Simulation summary

Y$_{2}$Sc$_{4}$AlInN$_{8}$ (space group P$\bar{1}$) was studied in DFT-PBE, where its cell volume per atom equals 12 Å³ per atom.

Within r2SCAN+rVV10, the (0001) facet of ordered Si$_{0.5}$Sn$_{0.5}$ (space group P$\bar{6}$m2) (21.1-Å-thick slab passivated with hydrogen) is found to have an electron affinity χ of 4.2 eV.